crystal	space group	observed	theory	result
Li₂Mn₂Br₇	C2/m	-	r²SCAN+U+rVV10	electron effective mass at 3° from [101] 0.99 m_e; electron effective mass along the b axis 2.5 m_e; electron effective mass at 7° from [101̄] 3.1 m_e
LaPd2SbAs	P4/nmm	-	DFT-r2SCAN	Sb 5s orbital occupancy per atom 1.5; centroid of the occupied Sb 5s PDOS (EF = 0) -10.10 eV; Sb 5p orbital occupancy per atom 3.5; centroid of the occupied Sb 5p PDOS (EF = 0) -3.47 eV; As 4s orbital occupancy per atom 1.6; centroid of the occupied As 4s PDOS (EF = 0) -11.39 eV
Na₃RhF₆	P2₁/c	-	DFT-r2SCAN	electron density-of-states effective mass 14 m_e; Nc at 300 K 1.3e+21 cm^-3; energy separation between the two lowest conduction bands 0.00 eV; mh 30 m_e; m*_DOS,h 20 m_e; 300 K effective density of valence-band states NV 2.3e+21 cm^-3
Pd₉AuIn₂	P4/mmm	-	DFT-r2SCAN	Pd-4d N(EF) per eV per Pd atom 0.83; Au-5d N(EF) per eV per Au atom 0.17; In-5s N(EF) per eV per In atom 0.13; In-5p N(EF) per eV per In atom 0.14
Zr₂Ir₅Al	Pbam	-	DFT-r2SCAN	imaginary part of the interband dielectric function at 3 eV 26; imaginary part of the interband dielectric function at 5 eV 13
VCrAlC	R3m	-	DFT-r2SCAN	net magnetization 0.00 μB/atom
potassium dimolybdate	C2/m	-	DFT-r2SCAN	electron density-of-states effective mass 13 m_e; Nc at 300 K 1.2e+21 cm^-3; energy separation between the two lowest conduction bands 0.00 eV; mh 17 m_e; m*_DOS,h 13 m_e; 300 K effective density of valence-band states NV 1.2e+21 cm^-3
PmCrWO₆	P3̄1c	-	r²SCAN+U	cell volume per atom 12.8 Å³ per atom
Pd₄Cu₃Bi	P4/mmm	-	DFT-r2SCAN	Pd-4d N(EF) per eV per Pd atom 0.28; Cu-3d N(EF) per eV per Cu atom 0.12; Bi-6s N(EF) per eV per Bi atom 0.11; Bi-6p N(EF) per eV per Bi atom 0.51
YMg4Zn2	Cmmm	-	DFT-r2SCAN	mean atoms-in-molecules (AIM) charge on Y 1.55 e; mean atoms-in-molecules (AIM) charge on Zn -2.31 e
Ni₅Ga₂Sb	I4/mmm	-	DFT-r2SCAN	cell volume per atom 12.3 Å³ per atom
Tb₂B₂C₃	Cmmm	-	DFT-r2SCAN	spectral reflectance R(λ) at 450 nm 41 %; spectral reflectance R(λ) at 550 nm 47 %; spectral reflectance R(λ) at 633 nm 49 %; spectral reflectance R(λ) at 650 nm 48 %
ordered SnTe₀.₅S₀.₅	Pmc2₁	-	DFT-HSE06	calculated smallest direct band-gap energy Eg,dir 0.90 eV; calculated SOC-corrected band gap 0.41 eV; calculated SOC-corrected minimum direct gap 0.86 eV
ScMg₂Pd₂	C2/m	-	DFT-r2SCAN	Re(ε) at 633 nm -9.0; imaginary part of the dielectric constant at a wavelength of 633 nm 15
YScAg₂Ge₂	P3m1	-	DFT-r2SCAN	Y-4d N(EF) per eV per Y atom 0.20; Sc-3d N(EF) per eV per Sc atom 0.29; Ag-4d N(EF) per eV per Ag atom 0.026; Ge-4s N(EF) per eV per Ge atom 0.002; Ge-4p N(EF) per eV per Ge atom 0.052
Sr₂IO₆	P4/mnc	-	DFT-r2SCAN	I 5p orbital occupancy per atom 1.3; centroid of the occupied I 5p PDOS (EF = 0) -5.49 eV; O 2p orbital occupancy per atom 5.0; centroid of the occupied O 2p PDOS (EF = 0) -1.98 eV
YMn₆Co₆	Immm	-	DFT-r2SCAN	zz component of the Y electric-field-gradient tensor in its principal axis system -3.53 ×10²¹ V/m²; Y-site field-gradient asymmetry parameter 0.52
cubic potassium hexafluoroantimonate	-	density = 3.457 g/cm³ (cubic)	DFT-r2SCAN	shear modulus G 8.7 GPa; E 22.9 GPa; transverse contraction ratio 0.31; density 3.49 g/cm3; K 19.8 GPa; universal anisotropy index A^U 0.51
Sc₆InBi	P4/mmm	-	DFT-r2SCAN	shear modulus G 38.2 GPa; E 95.7 GPa; transverse contraction ratio 0.25; density 5.22 g/cm3; K 64.3 GPa; universal anisotropy index A^U 0.80
MgSc₂HfS₆	R3	-	DFT-r2SCAN	Hf quadrupolar coupling constant CQ (absolute value) 140 MHz; maximum hafnium nuclear quadrupole resonance (NQR) frequency 30.0 MHz
K₃Na₃CuBr₈	C2/m	-	r²SCAN+rVV10	calculated smallest direct band-gap energy Eg,dir 0.43 eV
SrPdZn	P6̄m2	-	DFT-r2SCAN	CIELAB lightness L* 82; a* (CIELAB colour) -7; colour coordinate b* 10; CIELAB chroma 12
K₃Cu₃Ta₂Se₈	C2/c	-	r²SCAN + SOC	Eg (r2SCAN+SOC) 2.03 eV
Rh3Te4	C2/m	-	DFT-r2SCAN	optical absorption per unit volume of a small spherical particle in water between 400 and 700 nm 18 μm²/μm³; optical absorption per unit volume of a small spherical particle in water between 700 and 1350 nm 5.2 μm²/μm³